Calculated properties

gas-phase reaction GeH(OH)3 + H2O → Ge(OH)4 + H2 | ωB97M-V//ωB97X-D3(BJ) | Eckart κ(T) for the highest transition state at T = 100 °C: 4.6 | Eckart κ(T) for the highest transition state at T = 200 °C: 2.3 | Eckart κ(T) for the highest transition state at T = 300 °C: 1.7 | Eckart κ(T) for the highest transition state at T = 400 °C: 1.5
wurtzite AlN (P63mc), Be on Al's site next to a vacancy of Al, in its lowest form at each charge | DD-r2SCAN (remark: the spin is unsure; its two charges lie on unlike sites or axes; not checked against measurements) | acceptor level (0/−1) above E_v: 2.10 eV | pressure coefficient of the (0/-1) transition level relative to the valence band maximum: -11 meV/GPa | pressure coefficient of the (0/-1) transition level relative to the conduction band, as depth below the CBM: 55 meV/GPa
alpha-Al2O3 (R-3c), S on O's site | G0W0@r2SCAN + r2SCAN relaxation energies (remark: an unsure finite-size correction; the host's gap may be too narrow; not converged with the cell's size; not checked against measurements) | transition level (+5/+4) above E_v: 1.60 eV | transition level (+4/0) above E_v: 2.53 eV
amorphous ternary oxide containing gallium and zinc in a mole ratio of 5 to 1, O atom (neighbours Ga at 1.84 Å (which has 4 O), Ga at 1.85 Å (4 O), Ga at 2.02 Å (4 O)), quenched structure 5, no defects, broadening of 1 eV, energy axis shifted so the ZnO peak matches experiment | LAK with a full core hole on r2SCAN geometries (remark: such values missed their lab check; a learned potential made the glass) | O K-edge absorption onset at a cross section of 0.25 Mb: 532.56 eV | centroid energy of the O K-edge absorption spectrum between 528 and 548 eV: 538.69 eV | E_peak (O K-edge XAS, peak 1 of 3): 534.0 eV | O K-edge photoabsorption peak location (no. 2 of 3): 536.8 eV | O K-edge XANES peak position (peak 3 of 3): 538.9 eV